Computed values

* ZnBeS2 (space group Cm): r²SCAN max. longitudinal piezo coefficient e 0.05 C/m2, largest longitudinal piezoelectric modulus d 0.4 pC/N, max. piezo charge constant d (shear mode) 1.0 pC/N, hydrostatic d coefficient magnitude 0.1 pC/N, maximum longitudinal piezoelectric voltage coefficient g_33* 5.8 mV m/N, maximum thickness-mode electromechanical coupling coefficient k_t² 0.0 %
* ScIn(AsO4)2 (space group I-4m2): r²SCAN max. longitudinal piezo coefficient e 0.18 C/m2, largest longitudinal piezoelectric modulus d 1.2 pC/N, max. piezo charge constant d (shear mode) 3.5 pC/N, hydrostatic d coefficient magnitude 0.0 pC/N, maximum longitudinal piezoelectric voltage coefficient g_33* 12.0 mV m/N, maximum thickness-mode electromechanical coupling coefficient k_t² 0.1 %
* Sr2GeSe4 (space group P21): r2SCAN+rVV10 and r2SCAN max. longitudinal piezo coefficient e 0.77 C/m2, largest longitudinal piezoelectric modulus d 18.0 pC/N, max. piezo charge constant d (shear mode) 17.3 pC/N, hydrostatic d coefficient magnitude 10.3 pC/N, maximum longitudinal piezoelectric voltage coefficient g_33* 141 mV m/N, maximum thickness-mode electromechanical coupling coefficient k_t² 9.3 %
* YInTeSe (space group R3m): r2SCAN+rVV10 and r2SCAN max. longitudinal piezo coefficient e 0.98 C/m2, largest longitudinal piezoelectric modulus d 17.1 pC/N, max. piezo charge constant d (shear mode) 26.5 pC/N, hydrostatic d coefficient magnitude 30.2 pC/N, maximum longitudinal piezoelectric voltage coefficient g_33* 71.8 mV m/N, maximum thickness-mode electromechanical coupling coefficient k_t² 7.2 %
* Mg2InVN4 (space group Pmn21): r²SCAN max. longitudinal piezo coefficient e 1.10 C/m2, largest longitudinal piezoelectric modulus d 8.8 pC/N, max. piezo charge constant d (shear mode) 10.8 pC/N, hydrostatic d coefficient magnitude 1.0 pC/N, maximum longitudinal piezoelectric voltage coefficient g_33* 67.1 mV m/N, maximum thickness-mode electromechanical coupling coefficient k_t² 4.6 %
* CdSiAsP (space group Cc): r²SCAN max. longitudinal piezo coefficient e 0.14 C/m2, largest longitudinal piezoelectric modulus d 1.4 pC/N, max. piezo charge constant d (shear mode) 3.4 pC/N, hydrostatic d coefficient magnitude 0.2 pC/N, maximum longitudinal piezoelectric voltage coefficient g_33* 12.0 mV m/N, maximum thickness-mode electromechanical coupling coefficient k_t² 0.1 %
* InGaAlSb3 (space group Imm2): r2SCAN+rVV10 and r2SCAN max. longitudinal piezo coefficient e 0.16 C/m2, largest longitudinal piezoelectric modulus d 2.2 pC/N, max. piezo charge constant d (shear mode) 3.9 pC/N, hydrostatic d coefficient magnitude 0.0 pC/N, maximum longitudinal piezoelectric voltage coefficient g_33* 16.8 mV m/N, maximum thickness-mode electromechanical coupling coefficient k_t² 0.2 %
* Cr3W(PO4)6 (space group P1): r2SCAN+U and HSE06 max. longitudinal piezo coefficient e 0.84 C/m2, largest longitudinal piezoelectric modulus d 8.2 pC/N, max. piezo charge constant d (shear mode) 14.2 pC/N, hydrostatic d coefficient magnitude 3.2 pC/N, maximum longitudinal piezoelectric voltage coefficient g_33* 44.6 mV m/N, maximum thickness-mode electromechanical coupling coefficient k_t² 3.0 %
* Na3SbS3 (sodium thioantimonate(III)) (space group P213): r²SCAN max. longitudinal piezo coefficient e 0.17 C/m2, largest longitudinal piezoelectric modulus d 6.3 pC/N, max. piezo charge constant d (shear mode) 11.0 pC/N, hydrostatic d coefficient magnitude 0.0 pC/N, maximum longitudinal piezoelectric voltage coefficient g_33* 60.4 mV m/N, maximum thickness-mode electromechanical coupling coefficient k_t² 0.6 %
* Y(HCO2)3 (space group R3m): r²SCAN max. longitudinal piezo coefficient e 0.35 C/m2, largest longitudinal piezoelectric modulus d 4.6 pC/N, max. piezo charge constant d (shear mode) 8.9 pC/N, hydrostatic d coefficient magnitude 2.0 pC/N, maximum longitudinal piezoelectric voltage coefficient g_33* 67.1 mV m/N, maximum thickness-mode electromechanical coupling coefficient k_t² 1.5 %
* HgCd2S3 (space group Cmc21): r2SCAN+rVV10 and r2SCAN max. longitudinal piezo coefficient e 0.56 C/m2, largest longitudinal piezoelectric modulus d 13.1 pC/N, max. piezo charge constant d (shear mode) 21.0 pC/N, hydrostatic d coefficient magnitude 0.9 pC/N, maximum longitudinal piezoelectric voltage coefficient g_33* 109 mV m/N, maximum thickness-mode electromechanical coupling coefficient k_t² 3.0 %
* La2Be2GeO7 (space group P-421m): r²SCAN max. longitudinal piezo coefficient e 0.20 C/m2, largest longitudinal piezoelectric modulus d 1.3 pC/N, max. piezo charge constant d (shear mode) 2.5 pC/N, hydrostatic d coefficient magnitude 0.0 pC/N, maximum longitudinal piezoelectric voltage coefficient g_33* 11.9 mV m/N, maximum thickness-mode electromechanical coupling coefficient k_t² 0.1 %
* Rb6HgSe4 (space group P63mc): r2SCAN+rVV10 and r2SCAN max. longitudinal piezo coefficient e 0.41 C/m2, largest longitudinal piezoelectric modulus d 42.6 pC/N, max. piezo charge constant d (shear mode) 44.9 pC/N, hydrostatic d coefficient magnitude 12.7 pC/N, maximum longitudinal piezoelectric voltage coefficient g_33* 467 mV m/N, maximum thickness-mode electromechanical coupling coefficient k_t² 10.6 %
* Zn(N3)2 (space group C2): r²SCAN max. longitudinal piezo coefficient e 0.26 C/m2, largest longitudinal piezoelectric modulus d 20.2 pC/N, maximum longitudinal piezoelectric voltage coefficient g_33* 426 mV m/N, maximum thickness-mode electromechanical coupling coefficient k_t² 5.0 %, thin-film piezo coefficient e31f (max.) 0.37 C/m2, largest energy harvesting figure of merit e_31,f²/ε 3.4 GPa
* Y4MnOSe6 (space group P63mc): r2SCAN and PBEsol+U max. longitudinal piezo coefficient e 0.46 C/m2, largest longitudinal piezoelectric modulus d 6.5 pC/N, max. piezo charge constant d (shear mode) 16.3 pC/N, hydrostatic d coefficient magnitude 1.3 pC/N, maximum longitudinal piezoelectric voltage coefficient g_33* 30.1 mV m/N, maximum thickness-mode electromechanical coupling coefficient k_t² 0.9 %
* C12H16AgBF4N4O2 (space group P-4): r2SCAN+rVV10 and r2SCAN max. longitudinal piezo coefficient e 0.05 C/m2, hydrostatic d coefficient magnitude 0.0 pC/N, maximum thickness-mode electromechanical coupling coefficient k_t² 0.3 %, thin-film piezo coefficient e31f (max.) 0.07 C/m2, largest energy harvesting figure of merit e_31,f²/ε 0.15 GPa
* CuMgInTe3 (space group Cm): r2SCAN+rVV10 and r2SCAN max. longitudinal piezo coefficient e 0.09 C/m2, largest longitudinal piezoelectric modulus d 1.9 pC/N, max. piezo charge constant d (shear mode) 3.9 pC/N, hydrostatic d coefficient magnitude 0.2 pC/N, maximum longitudinal piezoelectric voltage coefficient g_33* 20.2 mV m/N, maximum thickness-mode electromechanical coupling coefficient k_t² 0.1 %
* LaMg2NbN4 (space group Pmn21): r²SCAN max. longitudinal piezo coefficient e 1.12 C/m2, largest longitudinal piezoelectric modulus d 14.3 pC/N, max. piezo charge constant d (shear mode) 18.3 pC/N, hydrostatic d coefficient magnitude 1.2 pC/N, maximum longitudinal piezoelectric voltage coefficient g_33* 89.3 mV m/N, maximum thickness-mode electromechanical coupling coefficient k_t² 5.3 %
* Ag3NbSe2S2 (space group Cmm2): r2SCAN+rVV10 and r2SCAN max. longitudinal piezo coefficient e 0.06 C/m2, largest longitudinal piezoelectric modulus d 4.5 pC/N, max. piezo charge constant d (shear mode) 8.5 pC/N, hydrostatic d coefficient magnitude 0.1 pC/N, maximum longitudinal piezoelectric voltage coefficient g_33* 90.4 mV m/N, maximum thickness-mode electromechanical coupling coefficient k_t² 0.2 %
* Ga5As3S3 (space group Pmm2): r²SCAN max. longitudinal piezo coefficient e 0.30 C/m2, largest longitudinal piezoelectric modulus d 3.3 pC/N, max. piezo charge constant d (shear mode) 7.1 pC/N, hydrostatic d coefficient magnitude 0.6 pC/N, maximum longitudinal piezoelectric voltage coefficient g_33* 30.4 mV m/N, maximum thickness-mode electromechanical coupling coefficient k_t² 0.7 %
* CdSiN2 (space group Pna21): r²SCAN max. longitudinal piezo coefficient e 0.86 C/m2, largest longitudinal piezoelectric modulus d 3.6 pC/N, max. piezo charge constant d (shear mode) 5.6 pC/N, hydrostatic d coefficient magnitude 0.4 pC/N, maximum longitudinal piezoelectric voltage coefficient g_33* 34.1 mV m/N, maximum thickness-mode electromechanical coupling coefficient k_t² 1.9 %
* Cu2O3 (dicopper trioxide) (space group Fdd2): r²SCAN max. longitudinal piezo coefficient e 0.29 C/m2, largest longitudinal piezoelectric modulus d 3.6 pC/N, max. piezo charge constant d (shear mode) 5.3 pC/N, hydrostatic d coefficient magnitude 0.5 pC/N, maximum longitudinal piezoelectric voltage coefficient g_33* 33.2 mV m/N, maximum thickness-mode electromechanical coupling coefficient k_t² 0.4 %
* CuBS2 (space group I-42d): r²SCAN max. longitudinal piezo coefficient e 0.10 C/m2, largest longitudinal piezoelectric modulus d 0.5 pC/N, max. piezo charge constant d (shear mode) 2.0 pC/N, hydrostatic d coefficient magnitude 0.0 pC/N, maximum longitudinal piezoelectric voltage coefficient g_33* 6.7 mV m/N, maximum thickness-mode electromechanical coupling coefficient k_t² 0.1 %
* Be2(BO3)(OH)·H2O (space group P1): r2SCAN+rVV10 and r2SCAN max. longitudinal piezo coefficient e 0.66 C/m2, largest longitudinal piezoelectric modulus d 7.2 pC/N, max. piezo charge constant d (shear mode) 15.2 pC/N, hydrostatic d coefficient magnitude 5.2 pC/N, maximum longitudinal piezoelectric voltage coefficient g_33* 145 mV m/N, maximum thickness-mode electromechanical coupling coefficient k_t² 5.1 %
* epsilon-indium(II) selenide (space group P-6m2): r2SCAN+rVV10 and r2SCAN max. longitudinal piezo coefficient e 0.00 C/m2, largest longitudinal piezoelectric modulus d 0.1 pC/N, max. piezo charge constant d (shear mode) 0.2 pC/N, hydrostatic d coefficient magnitude 0.0 pC/N, maximum longitudinal piezoelectric voltage coefficient g_33* 1.0 mV m/N, maximum thickness-mode electromechanical coupling coefficient k_t² 0.0 %
* ordered BeSiAs1.5P0.5 (space group C2): r²SCAN max. longitudinal piezo coefficient e 0.23 C/m2, largest longitudinal piezoelectric modulus d 1.4 pC/N, max. piezo charge constant d (shear mode) 2.2 pC/N, hydrostatic d coefficient magnitude 0.3 pC/N, maximum longitudinal piezoelectric voltage coefficient g_33* 14.6 mV m/N, maximum thickness-mode electromechanical coupling coefficient k_t² 0.3 %
* CdBeTe2 (space group Pmn21): r2SCAN+rVV10 and r2SCAN max. longitudinal piezo coefficient e 0.05 C/m2, largest longitudinal piezoelectric modulus d 0.6 pC/N, max. piezo charge constant d (shear mode) 2.1 pC/N, hydrostatic d coefficient magnitude 0.8 pC/N, maximum longitudinal piezoelectric voltage coefficient g_33* 6.7 mV m/N, maximum thickness-mode electromechanical coupling coefficient k_t² 0.0 %
* La3AlS6 (space group Cmc21): r2SCAN+rVV10 and r2SCAN max. longitudinal piezo coefficient e 0.11 C/m2, largest longitudinal piezoelectric modulus d 1.5 pC/N, max. piezo charge constant d (shear mode) 3.8 pC/N, hydrostatic d coefficient magnitude 1.7 pC/N, maximum longitudinal piezoelectric voltage coefficient g_33* 13.0 mV m/N, maximum thickness-mode electromechanical coupling coefficient k_t² 0.1 %
* CoMnSe2 (space group P-4m2): r2SCAN+U+rVV10 and HSE06 max. longitudinal piezo coefficient e 0.20 C/m2, largest longitudinal piezoelectric modulus d 6.3 pC/N, max. piezo charge constant d (shear mode) 10.9 pC/N, hydrostatic d coefficient magnitude 0.0 pC/N, maximum longitudinal piezoelectric voltage coefficient g_33* 75.6 mV m/N, maximum thickness-mode electromechanical coupling coefficient k_t² 1.0 %
* Dy3NiGaS7 (space group P63): r2SCAN and HSE06 max. longitudinal piezo coefficient e 0.90 C/m2, largest longitudinal piezoelectric modulus d 10.6 pC/N, max. piezo charge constant d (shear mode) 11.5 pC/N, hydrostatic d coefficient magnitude 3.8 pC/N, maximum longitudinal piezoelectric voltage coefficient g_33* 74.4 mV m/N, maximum thickness-mode electromechanical coupling coefficient k_t² 5.0 %
* Cu3VTe3Se (space group R3m): r²SCAN max. longitudinal piezo coefficient e 0.21 C/m2, largest longitudinal piezoelectric modulus d 4.6 pC/N, max. piezo charge constant d (shear mode) 7.0 pC/N, hydrostatic d coefficient magnitude 1.4 pC/N, maximum longitudinal piezoelectric voltage coefficient g_33* 52.0 mV m/N, maximum thickness-mode electromechanical coupling coefficient k_t² 0.8 %
* ordered AlSb0.5As0.5 (space group P-4m2): r2SCAN+rVV10 and r2SCAN max. longitudinal piezo coefficient e 0.10 C/m2, largest longitudinal piezoelectric modulus d 1.0 pC/N, max. piezo charge constant d (shear mode) 1.8 pC/N, hydrostatic d coefficient magnitude 0.0 pC/N, maximum longitudinal piezoelectric voltage coefficient g_33* 10.3 mV m/N, maximum thickness-mode electromechanical coupling coefficient k_t² 0.1 %